Simulation summary

Compound & Space group & Functional & Result \\
\hline
CsTlGeTe5 & I4/mcm & r2SCAN+rVV10 & electrons per atom (filled shells, Cs 5p) 6.0; band centre from the valence band top (filled shells, Cs 5p) -8.82 eV; electrons per atom (filled shells, Tl 6s) 1.9; band centre from the valence band top (filled shells, Tl 6s) -4.87 eV; electrons per atom (filled shells, Tl 6p) 1.2; electrons per atom (filled shells, Ge 4s) 1.4 \\
MgIrP & Pnma & r2SCAN & mean interband ε2 from 800 to 2500 nm 18 \\